DFT results

compound  symmetry  case  method  remark  result
Si$_{46}$N$_{32}$C$_{26}$H$_{28}$ model of a-SiCN:H at 21 at% H  -  reaction Si-N + H2 → Si-H + H-N of one molecule with one Si-N bond, single site selected for low E$_{TS}$, d(Si–N) = 1.87 Å, attacked Si bonded to 3 N + 1 C, leaving N to 3 Si, ∠Si–N–Si = 108° and 133° from this bond  r2SCAN+rVV10  not checked against measurements; the glass is a bond-switching model; this glass's gap and easiest reactions may be those of defects  initial-state energy (molecule next to the bond) referenced to the free gas and the bare glass 1.00 eV
HfZrO4  Pc  La on Hf's site next to La on Zr's site, polar orthorhombic phase, Hf and Zr in alternate (001) planes, charge 0  DFT (r2SCAN)  such values missed their lab check  O 1s initial-state CLS (binding-energy scale, perfect-crystal reference) of one atom at a distance of 3.2 Å from the defect centre -0.27 eV; O 1s initial-state CLS (binding-energy scale, perfect-crystal reference) of one atom at a distance of 3.3 Å from the defect centre 0.11 eV; O 1s initial-state CLS (binding-energy scale, perfect-crystal reference) of one atom at a distance of 3.7 Å from the defect centre 2.88 eV; O 1s initial-state CLS (binding-energy scale, perfect-crystal reference) of one atom at a distance of 3.8 Å from the defect centre -0.27 eV; O 1s initial-state CLS (binding-energy scale, perfect-crystal reference) of one atom at a distance of 3.9 Å from the defect centre -0.40 eV; O 1s initial-state CLS (binding-energy scale, perfect-crystal reference) of one atom at a distance of 4.0 Å from the defect centre -0.12 eV
InGaAs$_{2}$  -  primary knock-on gallium atom, CuAu-ordered zinc-blende lattice, recoiling atom coordinated by 4 As, 144-atom supercell at 0 K, launched along [0.33 -1 -0.5] (25° from the nearest bonded neighbour), 1.0 Å impact parameter on the As atom 2.3 Å ahead  r2SCAN molecular dynamics  -  maximum kinetic energy of any atom other than the PKA at a recoil energy of 17.2 eV 7.4 eV; maximum kinetic energy of any atom other than the PKA at a recoil energy of 20.6 eV 8.6 eV; maximum kinetic energy of any atom other than the PKA at a recoil energy of 22.6 eV 9.3 eV; maximum kinetic energy of any atom other than the PKA at a recoil energy of 24.8 eV 10.1 eV
amorphous indium-gallium oxide (1:1 In:Ga)  -  Ga atom (bonded to 5 O; 2.66 Å from the defect) at an O vacancy with one H 3.0 Å away (charge +1; as H on metal; the missing O was bonded to 2 In and 2 Ga; the metals nearest to the vacant site are In at 2.2 Å, Ga at 2.4 Å, Ga at 2.4 Å, In at 2.8 Å and Ga at 3.4 Å)  HSE06 on r2SCAN geometries  such values missed their lab check; a learned potential made the glass; the sign means little, as η is near 1  ⁷¹Ga quadrupolar coupling constant C_Q 14.0 MHz
orthorhombic HfO$_{2}$  Pca2$_{1}$  polar orthorhombic phase (b < c < a), tension in the [010] direction, other stresses zero  DFT (r2SCAN)  -  σ$_{true}$ (tension, ε = 15%) 42.8 GPa; σ$_{true}$ (tension, ε = 16.2%) 42.4 GPa; σ$_{true}$ (tension, ε = 17.5%) 40.6 GPa
reaction Hf(N(CH3)2)3N* + H* → Hf(N(CH3)2)2N* + HN(CH3)2* on Hf/N-terminated HfN(100)  -  -  harmonic transition-state theory on r2SCAN+rVV10//rev-vdW-DF2  the same calculation in rev-vdW-DF2 missed its lab check on barriers; a much lower path may exist  log10 of the site-normalized forward rate constant in s⁻¹ at unit coverages, 200 °C -13.7; log10 of the site-normalized forward rate constant in s⁻¹ at unit coverages, 300 °C -9.0; log10 of the site-normalized forward rate constant in s⁻¹ at unit coverages, 400 °C -5.8; log10(k$_{rev}$/s⁻¹) at 300 °C, per site at unit coverages 1.2
single adatom of Zn at a step of type A (square microfacet) on Au(111)  -  -  transition-state theory on PBEsol with r2SCAN+rVV10's prefactor  the same calculation in r2SCAN+rVV10 missed its lab check on barriers  adatom jump rate per path on the terrace at 25 °C 1.9e+10 s⁻¹; adatom jump rate per path on the terrace at 100 °C 4.7e+10 s⁻¹
rock-salt MgO  -  Nb at the Mg position, charge 0, spin 3/2, about Oh symmetry, nucleus: Nb with 6 O at 2.21 Å, part of the defect and with the most spin  hybrid DFT (HSE06)  -  net unpaired spin inside the atomic Voronoi polyhedron 2.197 electrons; s-orbital spin population in the atom's PAW sphere 0.014 electrons; p-orbital spin population in the atom's PAW sphere 0.014 electrons; d contribution to the site's PAW-sphere spin magnetisation 2.088 electrons
wet-chemical oxidation of the Si-Si bond in the SiGe model cluster SiF$_{3}$-Si(GeH$_{3}$)$_{3}$ by aqueous peracetic acid  -  1 M etchant, +3 explicit H2O, multi-step oxidation  ωB97M-V/SMD//B3LYP-D4  this method missed its lab check; the change with temperature is unreliable  Gibbs energy of activation at 80 °C taken as the largest increase from the reactants or any preceding minimum 59.2 kJ mol⁻¹; per-bond log10 TST rate (rate in s⁻¹) for 1 M etchant at T = 80 °C 4.1
the reaction Ni(CH2CHCH2)2* → Ni(CH2CHCH2)(CH2CHCH)* + H* on Si-terminated NiSi2(111) precovered with 15.6 Si per nm²  -  1.15 nm² cell  harmonic transition-state theory on optB88-vdW//rev-vdW-DF2  the same calculation in rev-vdW-DF2 missed its lab check on clean surfaces' barriers; the surface itself rearranges; the layer rearranges into a higher form than its reference, and a lower one may exist; may be too fast, as any rise to the separated fragments isn't counted  log10 k$_{fwd}$ (s⁻¹) at 200 °C 5.6; log10 k$_{fwd}$ (s⁻¹) at 300 °C 6.9; log10 k$_{fwd}$ (s⁻¹) at 400 °C 7.8; log10 of the probability of reaction per surface impingement from the gas at 300 °C 0.0
rutile TiO2  P42/mnm  Fe on Ti's site, charge -1, spin 5/2, about D2h symmetry, nucleus: O with 2 Ti at 1.90 to 1.92 Å and 1 Fe at 2.00 Å, 2.0 Å from the atom with the most spin, mean of 4 alike  PBEsol on HSE06 geometries  -  ¹⁷O A$_{iso}$ -9.67 MHz; anisotropic part b of the ¹⁷O hyperfine interaction (A∥ = a$_{iso}$ + 2b) -1.75 MHz; ¹⁷O NQCC 1.26 MHz; net unpaired spin inside the atomic Voronoi polyhedron 0.131 electrons
the reaction Sc(N(CH3)2)3(g) + SiHCl3(g) → ScSi(s) + 14/5 CH3NCH2(g) + 1/5 HCN(g) + 1/2 H2(g) + 1/5 CH4(g) + 3 HCl(g)  -  -  rev-vdW-DF2  this method missed its lab check, putting depositions too far uphill  ZPE-uncorrected reaction energy (electronic energies only) 5.04 eV; reaction free energy at 200 °C with each gas at 1 bar 1.45 eV; reaction free energy at 300 °C with each gas at 1 bar 0.80 eV; reaction free energy at 400 °C with each gas at 1 bar 0.16 eV
the gas-phase dissociative electron attachment e⁻ + Mn(SiH3)(CO)5 → Mn(SiH3)(CO)4⁻ + CO  -  -  r2SCAN-D4//ωB97X-D3(BJ)  not checked against measurements  thermodynamic threshold energy at 0 K -0.77 eV
clean TiN(100) surface  -  C atom (in C5H5; bonded to H and 2 C; C-C 1.41 Å) of reacted NiCp2 (split into C5H5Ni (on N) and C5H5 (on Ti)), θ = 0.86 nm⁻²  RPBE ΔSCF on r2SCAN+rVV10 geometries  its lab check passed, but had no case like this; other products may be lower  BE(C 1s) relative to the Fermi edge with single-line experimental calibration 284.18 eV
surface reaction CH$_{3}$OH* → CH$_{3}$O* + H* over Rh(211) in the presence of 1.7 adsorbed acac groups per nm²  -  1.78 nm² cell, acac: acetylacetonate  RPBE//rev-vdW-DF2  the barrier may be too high, as the path starts above the reactants' lowest state; the clean surface's cell may differ in width  coverage-induced shift of the transition-state energy from its clean-surface value, both relative to the gas phase 0.22 eV
α-GaN  -  complex of Mn at the Ga position and a N vacancy, M$_{tot}$ = 5 μ_B at q = 0, M$_{tot}$ = 4 μ_B at q = -1  DFT (r2SCAN)  -  mass-weighted displacement ΔQ between charge states 0 and -1 2.70 amu^½ Å; maximum ionic displacement between the 0 and -1 charge states 0.20 Å